Calculated properties

GaKSe<sub>2</sub> in I4/mcm, tetragonal was studied in HISS, where its lowest optical phonon at the zone centre (negative if imaginary) equals 80.73 cm⁻¹. TiLi<sub>2</sub>K<sub>2</sub>Se<sub>4</sub> in C222, orthorhombic was studied in DFT (PBEsol), where its lowest optical phonon at the zone centre (negative if imaginary) equals 29.17 cm⁻¹, its mean electronic relative permittivity equals 4.497 and its long-wavelength refractive index (mean over directions) equals 2.120.